Calculated properties

Crystal, System, Theory, Remark, Result
α-cristobalite SiO2(101) with a single-silanol surface concentration of 4.9 × 10¹⁴ cm⁻², "reaction O-Ti(C5H5)(NMe2)2* + H2O → O-Ti(C5H5)(NMe2)(OH)* + HNMe2 (co-reactant's ligand exchange; following O-H* + TiCp(NMe2)3 → O-Ti(C5H5)(NMe2)2* + HNMe2; the grafted Ti is bonded to one O of the surface), lateral cell size 1.63 nm²", transition-state theory on RPBE//r2SCAN+rVV10, r2SCAN+rVV10 missed its lab check on barriers; a higher saddle may lie on the way; a lower path may exist, decadic logarithm of the unimolecular rate constant (s⁻¹) for reaction of the adsorbed complex at 300 °C 3.1; decadic logarithm of the unimolecular rate constant (s⁻¹) for reaction of the adsorbed complex at 400 °C 4.6
bare Nb(110), "reaction N2H4 → NHNH2* + H* (dissociative adsorption), 1.23 nm² cell", transition-state theory on RPBE//r2SCAN+rVV10, r2SCAN+rVV10 missed its lab check on barriers, "log k (base 10, s⁻¹) referenced to the adsorbed state, T = 100 °C 7.2; log k (base 10, s⁻¹) referenced to the adsorbed state, T = 200 °C 8.3; log k (base 10, s⁻¹) referenced to the adsorbed state, T = 300 °C 9.0; log k (base 10, s⁻¹) referenced to the adsorbed state, T = 400 °C 9.6"
"hydroxylated α-Al2O3(0001), with 15.3 bridging OH per nm²", "reaction O-SiHCl2* + H2O → O-SiHCl(OH)* + HCl (co-reactant's ligand exchange; following O-H* + SiHCl3 → O-SiHCl2* + HCl; the grafted Si is bonded to one O of the surface), 1.37 nm² cell", transition-state theory on HSE06-D3(BJ)//r2SCAN+rVV10, r2SCAN+rVV10 missed its lab check on barriers, decadic logarithm of the unimolecular rate constant (s⁻¹) for reaction of the adsorbed complex at 300 °C 7.8; decadic logarithm of the unimolecular rate constant (s⁻¹) for reaction of the adsorbed complex at 400 °C 8.4
Si0.5Ge0.5(100) 2×1 with a single Cl bonded to each dimer atom, "etch step (*Ge)SiCl3 + Cl(g) → *Ge• + SiCl4(g) (Cl• breaking the last Si-Ge back bond, from the Si side; once the site has reacted with 2 Cl2), at a site where one Si atom starts bonded to Cl at 2.07, Cl at 2.07, Cl at 2.09, Cl at 2.68, Ge at 2.55 Å, 1.22 nm² cell", transition-state theory on HSE06-D3(BJ)//r2SCAN+rVV10, this method missed its lab check on barriers; includes the strain of a crowded layer; one random arrangement of the alloy; semilocal DFT tends to lower or remove radicals' barriers, "common logarithm of the elementary-step rate constant in s⁻¹ at 25 °C, referenced to the adsorbed state 3.1; common logarithm of the elementary-step rate constant in s⁻¹ at 250 °C, referenced to the adsorbed state 7.1; common logarithm of the elementary-step rate constant in s⁻¹ at 600 °C, referenced to the adsorbed state 9.3"
"otherwise clean Ge(001)-2×1, strained by +1.5% in its plane", "reaction SiH2Cl* → SiH2* + Cl* (decomposition of an adsorbed fragment; the group's Cl moves to a surface Ge atom that is three or more bonds from its site, and its Si atom bonds to a surface Ge atom that is two bonds from its site) at the two atoms of one dimer (Ge-SiH2Cl and Ge-Cl), 2.64 nm² cell", transition-state theory on rev-vdW-DF2//r2SCAN+rVV10, "r2SCAN+rVV10 missed its lab check on barriers; a state with two lone dangling bonds may have a lower, spin-polarized form; may be too high, as neighbouring dimers tilt alike at a saddle", log10 of the rate constant in s⁻¹ at 300 °C 3.8; log10 of the rate constant in s⁻¹ at 400 °C 5.0; log10 of the rate constant in s⁻¹ at 500 °C 5.9
"H-covered Si(001)-(2×1) with rebonded SB step edges, apart from the reacting sites", "reaction SiH3CH3(g) → SiH3* + CH3* (dissociative adsorption) at the two atoms of the upper terrace's last dimer (bare Si and bare Si), lateral cell area of 4.73 nm²", transition-state theory on HSE06-D3(BJ)//r2SCAN+rVV10, r2SCAN+rVV10 missed its lab check on barriers; a bare dimer is flat rather than buckled in some state, "log k (base 10, s⁻¹) referenced to the adsorbed state, T = 800 °C 6.5; log k (base 10, s⁻¹) referenced to the adsorbed state, T = 1000 °C 7.4"
β-Si3N4(0001) slab covered with 6.0 Cl/nm² and 6.0 NH/nm², "etch step (*N)2(*NH)SiCl + HF(g) + H2O(g) → (*N)2(*NH)SiF + HCl(g) + H2O(g) (HF replacing Cl, with H2O as the proton's relay), 1.50 nm² slab model", transition-state theory on HSE06-D3(BJ)//r2SCAN+rVV10 with a CCSD(T) cluster correction, r2SCAN+rVV10 missed its lab check on barriers, decadic logarithm of the barrier-crossing rate constant in s⁻¹ from the adsorbed state at 25 °C -15.3; decadic logarithm of the barrier-crossing rate constant in s⁻¹ from the adsorbed state at 250 °C -4.1; decadic logarithm of the barrier-crossing rate constant in s⁻¹ from the adsorbed state at 600 °C 1.7
(10-10) face of AlN with all outermost Al singly NH2-terminated and all outermost N singly H-terminated, "reaction N-AlMe2* + NH2 → N-AlMe(CH2)* + NH3 (hydrogen abstraction by a radical; following N-H* + AlMe3 → N-AlMe2* + CH4; the grafted Al is bonded to one N and one NH2 of the surface), lateral cell size 0.93 nm²", transition-state theory on HSE06-D3(BJ)//r2SCAN+rVV10, not checked against measurements, decadic logarithm of the unimolecular rate constant (s⁻¹) for reaction of the adsorbed complex at 100 °C 8.7
clean a-HfO2 slab, "reaction HfCl4 → HfCl3* + Cl* (dissociative adsorption), lateral cell size 1.19 nm²", transition-state theory on rev-vdW-DF2//r2SCAN+rVV10, r2SCAN+rVV10 missed its lab check on barriers; a higher saddle may lie on the way; a lower path may exist; one patch of a glass that a learned potential made, decadic logarithm of the unimolecular rate constant (s⁻¹) for reaction of the adsorbed complex at 100 °C -2.7; decadic logarithm of the unimolecular rate constant (s⁻¹) for reaction of the adsorbed complex at 200 °C 0.5; decadic logarithm of the unimolecular rate constant (s⁻¹) for reaction of the adsorbed complex at 300 °C 2.6; decadic logarithm of the unimolecular rate constant (s⁻¹) for reaction of the adsorbed complex at 400 °C 4.1
otherwise clean (110)-oriented AlSb surface, "reaction H* + H* → H2(g) (recombinative desorption) at two top atoms that face each other across a trough (Al-H and Sb-H), lateral cell area of 1.61 nm²", transition-state theory on r2SCAN+rVV10, this method missed its lab check on barriers, log10 of the rate constant in s⁻¹ at 400 °C 8.6; log10 of the rate constant in s⁻¹ at 550 °C 9.4; log10 of the rate constant in s⁻¹ at 700 °C 9.9